Computed values

Calculations on Au_5 cluster on β-Si3N4(10-10) with 4.5 NH2 and 4.5 NH groups per nm² (lowest in energy among the flat-lying isomers) with r2SCAN+rVV10 yield a minimum intra-cluster Au-Au bond length of 2.53 angstrom, a minimum distance to surface N atoms of 2.16 angstrom, a net Bader charge of the cluster of -0.49 e, a sum of the Hirshfeld spin moments of the cluster atoms of 0.9 μB and an adhesion energy relative to the free cluster frozen in its supported geometry (positive = bound) of 5.01 eV.